| Compound | Symmetry | Method | Adsorption energy of whole H2O in r2SCAN [eV] |
|---|---|---|---|
| CaCoPt$_{4}$AuSn (001) | Pmmn, orthorhombic | DFT (r2SCAN) | -0.77 |